Simulation summary

(2×1) Ge(100) with one hydrogen atom chemisorbed on each atom of the surface dimers, etch step (*Ge)2(*GeH)GeCl + H2O(g) → (*Ge)2GeCl(OH) + *GeH2 (H2O breaking the Ge-Ge dimer bond), simulation cell of 1.28 nm² | r2SCAN+rVV10 (remark: not checked against measurements) | ΔE_ads prior to reaction (< 0 when bound): -0.32 eV | product energy relative to the separated reactants: -0.08 eV
α-quartz SiO2(10-10) with 7.6 vicinal silanols per nm², etch step (*O)3Si(OH) + H2O(g) → (*O)2Si(OH)2 + *OH (H2O breaking the Si-O back bond, with a neighbouring group of the surface as the proton's relay), 1.31 nm² cell | HSE06-D3(BJ)//r2SCAN+rVV10 with a ωB97M-V cluster correction (remark: not checked against measurements) | ΔE_ads prior to reaction (< 0 when bound): -0.63 eV | product energy relative to the separated reactants: 1.42 eV
hydroxylated α-Al₂O₃(0001) (15.3 bridging OH nm⁻²), reaction O-SiH2(NHtBu)* + H2O → O-SiH2(OH)* + tBuNH2 (co-reactant's ligand exchange; following O-H* + SiH2(NHtBu)2 → O-SiH2(NHtBu)* + tBuNH2; the grafted Si is bonded to one O of the surface), in-plane supercell area of 1.37 nm² | HSE06-D3(BJ)//r2SCAN+rVV10 (remark: not checked against measurements) | ΔE_ads of the pre-reaction complex (negative when bound): -0.61 eV | reaction energy after byproduct desorption, relative to the separated reactants: -0.18 eV | ΔE_rxn (separated reactants → separated products, best site found): -0.32 eV | ΔE_rxn from separated reactants to products still adsorbed on the surface: -0.89 eV | gaseous product desorption energy: 0.70 eV
(2×1) Si(100) with one hydrogen atom chemisorbed on each atom of the surface dimers, etch step H2O2(g) → H2O (near the surface, with no covalent bond to it) + O (on the site's neighbour Si and a further Si), with the surface's Si-Si and As-Si parted (the first reaction of H2O2 near the Si-Si back bond of (*Si)2(*SiH)SiH; doped with As; As in place of a subsurface Si, two bonds from the site), simulation cell of 1.18 nm² | rev-vdW-DF2//r2SCAN+rVV10 (remark: not checked against measurements; a state is metallic, and so sensitive to the k-mesh) | ΔE_ads prior to reaction (< 0 when bound): -0.31 eV
β-Si₃N₄(0001) surface with 6.0 NH₂/nm² and 6.0 NH/nm², reaction N-H* + SiHMe3 → N-SiMe3* + H2 (first ligand exchange), in-plane supercell area of 1.50 nm² | HSE06-D3(BJ)//r2SCAN+rVV10 with a CCSD(T) cluster correction (remark: not checked against measurements) | ΔE_ads of the pre-reaction complex (negative when bound): -0.40 eV | reaction energy after byproduct desorption, relative to the separated reactants: -0.86 eV | ΔE_rxn from separated reactants to products still adsorbed on the surface: -0.91 eV | gaseous product desorption energy: 0.04 eV